Within r²SCAN (on a learned potential's structures, which DFT didn't relax again where its forces were small, with any size correction from that potential's own relaxations), spinel CdAl2O4 [Fd-3m] (ion: O, by: vacancy, directions: 1) is found to have an oxygen vacancy migration energy of 0.48 eV.